Simulation summary

compound, space group, method, spectral reflectance R(λ) at 450 nm [%], spectral reflectance R(λ) at 550 nm [%], spectral reflectance R(λ) at 633 nm [%], spectral reflectance R(λ) at 650 nm [%]
Au7Mg, "I4/mmm, #139", r2SCAN, 45, 68, 87, 87